DFT results

| Compound | Space group | Case | Method | Remark | Result |
|---|---|---|---|---|---|
| La6MnRu11Sb12 | Cmm2, #35 | - | AM05 | - | DOS within ~0.4 eV of EF 0.685 states/eV per atom; spin polarization near the Fermi level -9.04 %; largest single-site spin moment (m_max) 3.281 μB |
| Pb3SnSSe3 | Amm2, #38 | neutral point defect Se_i, 32-atom supercell, elemental reference states | DFT-HSE06 | - | formation energy E_f 1.39 eV |
| SrRh2O6 | P-31m, #162 | neutral point defect V_O, supercell size: 27 atoms | AM05 | - | DOS within ~0.4 eV of EF 0.784 states/eV per atom; spin polarization near the Fermi level -2.33 %; total spin magnetic moment of the cell 2.667 μB; largest single-site spin moment (m_max) 0.368 μB |
| Be12Fe | I4/mmm | Ti substituting for Fe, 1 in 4 | DFT-r2SCAN | - | DOS within ~0.4 eV of EF 0.176 states/eV per atom; spin polarization near the Fermi level -9.16 %; total spin magnetic moment of the cell 6.477 μB; largest single-site spin moment (m_max) 2.566 μB |
| WIrRh3Ni3 | P-4m2, #115 | - | DFT-r2SCAN | doubtful: the result may have an error that comes from the set-up or the analysis | a 3.711 Å |
| Ti6ZnTe2 | P-62m | (10-10) surface, 18.3 Å film | DFT-HSE06 | - | theoretical electronic band gap 0.00 eV |
| ZnSiO3 | Ibam, #72 | point defect As_Si, 1-in-8 replacement | DFT-PBEsol | - | total spin magnetic moment of the cell 1 μB; largest single-site spin moment (m_max) 0.195 μB |
| Ba4GeP | Fddd | Si substituting for Ge, 1 in 4 | DFT (LDA) | - | DOS within ~0.4 eV of EF 1.017 states/eV per atom |
| TiMnCoSn | F-43m, #216 | neutral point defect Mn_Ti, supercell size: 32 atoms | DFT-r2SCAN | doubtful: the moment doesn't fit the electron count, so bands are partly filled on this k-mesh | total spin magnetic moment of the cell 32.73 μB; largest single-site spin moment (m_max) 3.679 μB |
| D03 Mn3Si | - | - | DFT (LDA) | - | total magnetic moment per atom 0.34 Bohr magnetons per atom |
| Nb6ON5 | I4/mmm, #139 | - | PBEsol+DMFT | - | largest long-lived d-shell local moment in the paramagnetic state 0.135 μB; largest unscreened (instantaneous) d-shell local moment 1.621 μB; mass enhancement m*/m 1.104 |
| ordered Sb2S0.5Se0.5Te2 | Cm, #8 | two-dimensional (2D) nanosheet, layer number N = 1 | r2SCAN+D3(BJ) | - | hole conductivity effective mass (directional harmonic mean) 0.289 mₑ |